DFT results

Formula; Theory; Result
cyclic CCCH2CH2CCHCH2CH2 adsorbed on the Ir(211) surface; rev-vdW-DF2; "shortest adsorbate-to-substrate C–Ir bond distance 2.01 Å; largest C-C bond length inside the adsorbate 1.56 Å"
CCHCHCCC/IrAl(110) with mixed Al/Ir termination; rev-vdW-DF2; "shortest adsorbate-to-substrate C–Ir bond distance 1.98 Å; shortest adsorbate-to-substrate C–Al bond distance 2.05 Å; largest C-C bond length inside the adsorbate 1.41 Å; C–H bond distance in the adsorbate 1.09 Å"